{"compound": "thermal ALD of TiSi2 on Si/Ti-terminated C54-TiSi2(131) (axes a < b < c) from Ti(N(CH3)2)2Cl2, then SiH2I2", "system": "doses: 10 Pa for 2 s then 100 Pa for 10 s, with 5 s purges", "method": "a mean-field microkinetic model on rev-vdW-DF2 (worse than guessing on published processes)", "remark": "this model missed its lab check; growth from the precursor alone may be false; the model has no sink for the precursor's carbon, so any that stays limits growth; some by-products' volatility is assumed; saturation is unsure, as dense layers rebuild the surface; no growth of TiSi2, with solid C favoured; that may be false, as this functional puts deposition too far uphill", "net per-cycle Si growth at 200 °C [atoms/nm²]": 0.00, "net per-cycle Ti growth at 200 °C [atoms/nm²]": 0.00, "net per-cycle Si growth at 300 °C [atoms/nm²]": 0.047, "net per-cycle Ti growth at 300 °C [atoms/nm²]": 0.024}